| Formula | Symmetry | System | Method | Remark | E<sub>surf</sub> [J/m²] |
|---|---|---|---|---|---|
| PdGa<sub>3</sub>Sn | P2<sub>1</sub>/m | (010) surface, 5.8 Å thick film | HSEsol | doubtful: it includes the strain energy of another functional's geometry | 0.83 |